Mn on In's site at the In core of the perfect 60° dislocation in InP (space group F-43m) (Burgers vector 1/2⟨110⟩, line along ⟨110⟩, glide plane (111), core structure: glide set, with a 5/7 ring and a single period, one defect per 16.7 Å of line) was studied in r2SCAN, where its distance from Mn to its nearest atom (at the core, charge -1) equals 2.48 Å, its Löwdin charge of Mn (at the core, charge -1) equals 1.10 e, its Hirshfeld moment of Mn (at the core, charge -1) equals 4.47 μB, its distance of its best site from the core's centre (charge -1) equals 3.8 Å and its excess Voronoi volume of its best site in the clean core (charge -1) equals 9.2 %. Within r2SCAN, Mn replacing Si at the 90° Lomer dislocation in Si (space group Fd-3m, #227) (Burgers vector 1/2⟨110⟩, line along ⟨110⟩, glide plane (001), core structure: 5/7 ring, one defect per 15.4 Å of line) (remark: the crystal between the cell's cores is strongly sheared) is found to have a distance from Mn to its nearest atom (in the bulk, charge 0) of 2.41 Å, a Löwdin charge of Mn (in the bulk, charge 0) of 0.85 e, a Hirshfeld moment of Mn (in the bulk, charge 0) of 3.49 μB and a relaxation volume (in the bulk, charge 0) of 2.8 Å³. Within r2SCAN, an interstitial Mn impurity in hydrogenated silicon carbonitride dielectric (amorphous SiCN:H, [H] = 39 at.%) (in the +3 charge state, mean over the most stable site of each cell) (remark: this method missed its lab check; the glass is a bond-switching model; charge or spin leaves the guest in some cells) is found to have a distance from Mn to its nearest atom of 1.87 Å.